First-principles data

compound & symmetry & system & functional & remark & result & measured \\
\hline
Sn₅Se₇ & C2/m & - & LAK & doubtful: it includes the strain energy of another functional's geometry & energy of formation -0.33 eV/atom & - \\
VW₃Cr₄ & P4/mmm & (110) surface plane, 6.3 Å film & PBEsol & - & calculated band gap 0.00 eV & - \\
BaMg₆Ag₂ & P4/mmm & neutral Ag-site vacancy, 36-atom cell, from the pure elements & PBEsol & - & defect formation energy 0.86 eV & - \\
AgCuAl₂S₄ & I-42m & - & PET-MAD-S 1.6+D3(BJ) (machine-learned potential) & without LO-TO splitting & top optical phonon 451 cm-1 & - \\
MoCo3Si3Ge & P1 & - & r2SCAN & - & mean distance from Ge to its 13 nearest neighbours 2.653 Å & - \\
NbFe₄Pd & F-43m & neutral Nb antisite on the Pd site, 24-atom cell & HISS & - & density of states within about 0.4 eV of the Fermi level 0.499 states/eV per atom; spin polarisation near the Fermi level -16.45 %; net spin moment of the cell 37.44 μB; largest spin moment on one atom 3.067 μB & - \\
Sr₂CaPt₆PdB₂ & P-1 & neutral Pt-site vacancy, 36-atom cell & r2SCAN & - & largest shift of a host atom 0.123 Å & - \\
InP & - & B dopant on an In site, 1 in 16 & r2SCAN & - & lattice constant a 5.817 Å; mean distance from the doped site to its 4 nearest neighbours 2.072 Å; change in volume per atom -4.499 % & - \\
TlAlF₄ & C2/c & neutral F-site vacancy (2-fold site), 24-atom cell, from the pure elements & PBEsol & - & defect formation energy 6.57 eV & - \\
Na₂CdSiSe₄ & I-42m & - & PET-OMAD-S (machine-learned potential) & - & elastic constant C44 9.68 GPa; Poisson's ratio (Hill average) 0.309; longitudinal speed of sound in a polycrystal 3.224 km/s; transverse speed of sound in a polycrystal 1.695 km/s; elastic Debye temperature 197.9 K & - \\
MgCdSeTe & R3m & (11-20) surface plane, 11.0 Å film & LDA & doubtful: it includes the strain energy of another functional's geometry & surface energy 0.40 J/m2 & - \\
Y₃Sc₂ & R-3m & (11-20) surface plane, 5.1 Å film & PBEsol & - & surface energy 1.23 J/m2 & - \\
TiMo₃S₂Se₆ & P3m1 & neutral S-site vacancy (site 1 of 2), 48-atom cell, from the pure elements & r2SCAN+rVV10 & - & defect formation energy 3.71 eV & - \\
In4GaAs2Sb3 & I-4m2 & neutral Ga-on-In antisite (next to 4 Sb), 30-atom cell, from the pure elements & HSE06 & doubtful: it includes the strain energy of another functional's geometry & defect formation energy -0.05 eV & - \\
Na₃Ba₃PBi₂ & P-62m & - & r2SCAN & - & mean electron mass 0.19 m_e & - \\
β-OsP₄ & P-1 & (001) surface plane, 11.7 Å film & HISS & - & calculated band gap 1.33 eV & bulk OsP4 (h, triclinic, P-1): band gap 0.6 eV (powder, 450 to 500 K, thermal gap, twice the resistivity activation energy, resistivity vs temperature) \\